Simulation summary

When TlCuPSe3 (space group P21/c) is calculated with DFT (r2SCAN), the computed widest band gap in the vicinity of the Fermi level is 1.911 eV and the computed E_LUMO − E_HOMO is 1.911 eV.